DFT results

RbZnBe3F9 [P-6c2], Tb_Zn, defect formation energy minimized over growth conditions
functional: r2SCAN with HSE06 band edges
formation energy at the VBM for charge state +1: -4.14 eV
formation energy at the VBM for charge state 0: 2.44 eV
formation energy at the VBM for charge state -1: 10.96 eV

Ba3(BO3)P [P63/mmc], (11-24) surface, ending in O over Ba
functional: r²SCAN
remark: The ionisation energy lies outside the usual range, so it may be wrong
outward relaxation of surface O atoms relative to the slab center: 0.04 Å

åkermanite-type Sr2CuSi2O7, neutral V_Si, Si-rich chemical potentials
functional: r²SCAN
formation energy E_f: 11.7 eV

andalusite (Al2SiO5), Si_i
functional: r2SCAN with HSE06 band edges
transition level ε(4+/2+) measured from the VBM: 1.52 eV
transition level ε(4+/2+) measured down from the CBM: 5.31 eV
transition level ε(2+/+) measured from the VBM: 4.66 eV
transition level ε(2+/+) measured down from the CBM: 2.17 eV
transition level ε(+/0) measured from the VBM: 4.87 eV
transition level ε(+/0) measured down from the CBM: 1.95 eV

ordered Hf0.5Zr0.5O2 [Pc], Y_Hf-Y_Hf pair, atomically ordered alloy
functional: HSE06
remark: the host may rearrange around Y_Hf–Y_Hf(+2); the host may rearrange around Y_Hf(+1)
pairing energy (Fermi level at the host's own trapped hole's level, energy cost of separating the pair): 0.23 eV

Ca2NiO4 (101) [I4/mmm], top layer NiO, then O
functional: r²SCAN
workfunction: 5.5 eV

rutile SnO2 [P42/mnm], Sb on Sn's site next to a vacancy of Sn
functional: r²SCAN
remark: Sb_Sn–v_Sn(+1) can rearrange into a lower defect; the host may rearrange around Sb_Sn–v_Sn(+1); Sb_Sn–v_Sn can rearrange into a lower defect; v_Sn(0) can rearrange into a lower defect; the host may rearrange around v_Sn(0); v_Sn can rearrange into a lower defect
pairing energy ((Sb_Sn-V_Sn)^• from Sb_Sn^• + V_Sn^×, energy cost of separating the pair): 0.68 eV

K2AgSb3O9 [Pn-3], interstitial O, in the growth that favours it most
functional: r2SCAN with HSE06 band edges
remark: further charges may be stable
formation energy at the VBM for charge state +1: 1.89 eV
formation energy at the VBM for charge state 0: 2.90 eV
formation energy at the VBM for charge state -1: 4.18 eV
formation energy at the VBM for charge state -2: 7.43 eV